| Crystal | Symmetry | Method | Result |
|---|---|---|---|
| cubic Ga2Au | #225 | GGA-PBE | mean density of states in a window of roughly ±0.2 eV centred on E_F 0.327 states/eV per atom; average Fermi velocity 11.25 10⁵ m/s |
| monoclinic Ge11Sn | #8 | GFN1-xTB (tight binding) | mean density of states in a window of roughly ±0.4 eV centred on E_F 0.076 states/eV per atom |